SnZrSe4 (#10), Bi at the Se position (next to 2 Sn and 1 Zr), 1 in every 16 substituted by r2SCAN (remark: doubtful: it includes the strain energy of another functional's geometry) => substitution energy 1.46 eV
ZrHf2Y (#25), W at the Hf position (next to 6 Hf, 2 Y and 4 Zr), dopant: W, 25% by r2SCAN => electronic density of states near the Fermi level (within about 0.4 eV) 1.092 states/eV per atom
AlCl3 (#12), two-dimensional structure, 3 layers thick by PBE+D3(BJ) => m_h* (harmonic average over directions) 1.849 m0
TaSiC2 (#160), (11-20) face, film thickness 6.4 Å by PBEsol => calculated direct band gap 0.397 eV
OsRuB4 (Pmm2), (110) surface, 7.3 Å film by vdW-DF => work function φ 5.33 eV
ZrHf (#187), (11-20) face, film thickness 9.5 Å by WC (remark: doubtful: it includes the strain energy of another functional's geometry) => E_surf 1.89 J/m2
Ni3Al4 (C2/m), (110) surface, 3.6 Å film by MEAM (force field) => E_surf 1.33 J/m2
TiZrO4 (#7) by SevenNet-0 (machine-learned potential) => volume per atom 11.3 Å3/atom
InGaAsSb (#156) by PBEsol => ΔH_f -0.16 eV per atom
Ba3Al2Si2 (Immm), (100) surface, 8.5 Å film by r2SCAN+rVV10 (remark: doubtful: it includes the strain energy of another functional's geometry) => E_surf 0.90 J/m2
HgZn2Cd2MgO6 (#8) by PBE+D4 (remark: doubtful: it includes the strain energy of another functional's geometry) => alloy formation enthalpy from the Cm parent compounds MgCd2Zn3O6 and MgCd2Hg3O6 1.675 meV per atom
Ni3Fe2 (#12), (100) face, film thickness 10.8 Å by PBE => work function φ 4.54 eV
AlInN2 (#156), (11-20) face, film thickness 5.0 Å by PBEsol => average nearest-neighbor distance 1.904 Å, vertical distance between the film's topmost and bottommost nuclei 3.592 Å, minimum interatomic distance 1.809 Å
SrAg2Ge2 (I4/mmm), Ba substituting for Sr, 1 in 5 by MS2 => electronic density of states near the Fermi level (within about 0.4 eV) 0.329 states/eV per atom
WSeS (#12), two-dimensional structure, 3 layers thick by optB86b-vdW => E_vac − E_VBM 5.12 eV
Sn3Se2Te (#71), (100) face, film thickness 8.7 Å by PBE => electron affinity (EA) 3.94 eV